Within HSE06, V_O + Se near the interface of a-SiO2 on a-InGaZnO4 (model 2) (at a depth of 0.5 Å in amorphous InGaZnO4 from interface 1) (remark: one site in one model; this method missed its lab check) is found to have an isotropic Se-77 hyperfine coupling of the atom with the most spin (charge state +1) of 35.4 MHz.